[HISS] near-interface oxygen vacancy in a-Al₂O₃/a-InGaZn₄O₇, layer: amorphous InGaZn₄O₇, distance from interface 1: 5.0 Å, bonded atoms: 1 Ga + 3 Zn (remark: one site in one model; the glass itself may hold the carrier; includes a wider rearrangement of the stack; a lower structure may be missing; the same calculation in HSE06 missed its lab check): (+2/0) charge transition level above the VBM of amorphous InGaZn₄O₇ = 2.45 eV
[r²SCAN+rVV10 on rescaled PBEsol geometries] Mo(8 5 5) (Im3̄m), off-cut from (211), not reconstructed (remark: not checked against measurements): surface energy γ = 3.58 J/m2 [measured: Mo (bcc, Im-3m): mean surface energy 2.2 J/m²]
[optB88-vdW//r²SCAN+rVV10] TiN(111) terminated by a full O overlayer where the next N plane would sit, with one H per three O, reaction RuCp2 → C10H9Ru* + H* (by C-H scission; RuCp2 = bis(cyclopentadienyl)ruthenium), A = 0.93 nm² per cell (remark: r2SCAN+rVV10 missed its lab check on barriers; a structure isn't fully relaxed): ΔE‡ (from the adsorbed state) = 3.48 eV, apparent barrier (transition state vs. separated reactants) = 2.46 eV
[PBEsol + Landauer transport] interstitial O at the asymmetric 77° grain boundary (9 -5 -4 -3)/(-3 8 -5 -7) in hcp Ru, site ranked 85 of 116 from the most stable by a learned potential, 1.09 solute atoms per nm² (remark: the same calculation in r2SCAN missed its lab check on pure metals' clean boundaries; may depend on the cell's size): RA_doped − RA_clean = 0.132 fΩ m², resistance–area product (RA) = 0.838 fΩ m², mean electron reflectance with the (9 5̄ 4̄ 3̄) grain as the incident side = 55.4 %, mean electron reflectance with the (3̄ 8 5̄ 7̄) grain as the incident side = 58.7 %, areal Landauer conductance = 0.6808 ×10¹⁵ S/m²
[hybrid DFT (HSE06)] H_i near the a-SiO₂/a-InGaZnO₄ interface, d = 4.0 Å from interface 2 into a-InGaZnO₄, bonding: 1 O (q = +1), 1 Ga (q = -1) (remark: one site in one model; one charge is only metastable; its depth differs with its charge; this method missed its lab check): (+1/0) charge transition level above the VBM of amorphous InGaZnO₄ = 5.87 eV, E_CBM(a-InGaZnO₄) − ε(+1/0) = -3.24 eV, (+1/0) charge transition level above the VBM of amorphous SiO₂ = 7.04 eV, E_CBM(a-SiO₂) − ε(+1/0) = 0.43 eV, (+1/-1) charge transition level above the VBM of amorphous InGaZnO₄ = 3.72 eV, E_CBM(a-InGaZnO₄) − ε(+1/-1) = -1.10 eV
[hybrid DFT (HSE06)] sphalerite ZnSe, carbon interstitial defect: d_min(C–Se), q = +3 = 1.89 Å, d_min(C–Se), q = +2 = 1.86 Å, d_min(C–Se), q = +1 = 1.74 Å, d_min(C–Se), q = 0 = 1.81 Å, d_min(C–Se), q = -1 = 1.89 Å
[hybrid DFT (HSE06)] P on Sb's site in free-standing monolayer antimonene (buckled honeycomb) (remark: such sites, shapes and spins missed their lab check): total magnetic moment (spin only) in charge state 0 = 0.0 μB, shortest P–Sb bond length, charge state 0 = 2.58 Å, Bader partial charge on the P atom, cell charge 0 = -0.60 e
[DLPNO-CCSD(T)/CBS//B3LYP-D4 plus ωB97M-V/SMD solvation] Si-O bond-breaking step in PSG wet etching by aqueous HF₂⁻ (cluster model Si(OH)₃-OPO(OH)₂), microsolvated by 3 extra waters, 1 mol/L etchant, associative route (remark: this method missed its lab check; the change with temperature is unreliable): log10 of the Eyring rate constant per bond (s⁻¹) at 80 °C and 1 M etchant = 8.1
[RPBE//rev-vdW-DF2] Al(N(CH₃)₂)F₂* → Al(N(CH₃)₂)F* + F* on the Al/Co-terminated CoAl(110) surface (remark: this method puts whole depositions too far uphill): ΔE of reaction with adsorbates at infinite separation = 0.63 eV
[ωB97M-V//PBE0-D3(BJ)] gas-phase reaction CH3C(CH2)CCH → CH2CCCH + CH3: ΔHr(T = 298 K) = 383.8 kJ mol⁻¹
[ωB97M-V//ωB97X-D3(BJ)] the gas-phase dissociation SbHF⁺ → SbF + H⁺ (remark: not checked against measurements): E_diss at 0 K = 7.35 eV
[r²SCAN+rVV10] initially bare anatase TiO2(101), after adsorbing 5.2 HF per nm², 1.16 nm² cell (remark: from a provisional projection): ICOHP_avg,before of retained Ti–O back bonds for surface Ti that ends up bonded to 1 added F = -4.78 eV, mean ICOHP per intact Ti–O back bond in the modified surface, surface Ti carrying 1 added F = -3.94 eV
[r²SCAN-D4/SMD//B3LYP-D4] the aqueous cleavage of the Si-O bond of Si(CH3)2-O in the ring Si(CH3)2O(SiH2O)2 (a cluster model of a low-k organosilicate) by OH⁻, 3 further explicit waters, etchant at 1 mol/L, associative path (remark: this method missed its lab check; the change with temperature is unreliable): log10 of the Eyring rate constant per bond (s⁻¹) at 80 °C and 1 M etchant = 3.0
[ωB97X-D3(BJ)] gaseous SiH2(OH)⁺, singlet, cation of: dihydrido(hydroxo)silicon: center-to-ligand Si-H separation = 1.462 Å, Si–O separation = 1.568 Å, bond angle ∠(H–Si–H) = 125 deg, smallest hydrogen–silicon–oxygen angle = 114 deg, θ_max(H–Si–O) = 121 deg
[PBE0-D3(BJ)//ωB97X-D3(BJ)] reactant complex of the gas-phase ligand exchange Si(CH3)3(N(CH3)2) + Al(CH3)3 → Si(CH3)4 + Al(N(CH3)2)(CH3)2, singlet state (remark: not checked against measurements): ΔH(298 K) relative to separated reactants = -97.4 kJ mol⁻¹
[PBEsol + non-self-consistent spin-orbit coupling on rescaled r²SCAN geometries] RhSi (P2₁3) (remark: not checked against measurements): area-normalized bulk ballistic conductance G_bal/A along [12̄1] at room temperature = 0.0995 ×10¹⁵ S/m²